Calculated properties

formula, functional, remark, thermochemical threshold energy at 0 K [eV]
electron-attachment-induced fragmentation of vapor-phase SbH₂F into SbH₂⁻ and neutral F, B2GP-PLYP-D3(BJ)//ωB97X-D3(BJ), not checked against measurements, 3.05